First-principles data

Formula	Symmetry	System	Theory	Substitution energy E_sub [eV]
intermetallic CaYAgIn	F-43m	Si_{In}, 1 out of 8	PET-OMAD-S (machine-learned potential)	-0.33